Calculated properties

ordered GeS$_{0.25}$Se$_{0.5}$Te$_{0.25}$ (#6) by GW (G0W0@PBE) → calculated band gap E$_g$ 0.85 eV
Li$_2$GeMoSe$_6$ (#148) by PET-MAD-S 1.6 (machine-learned potential) → G$_{Hill}$ 19.97 GPa, Young's modulus (Voigt–Reuss–Hill average) 52.53 GPa, C11 74.26 GPa, C12 22.71 GPa, C13 37.12 GPa, C33 92.76 GPa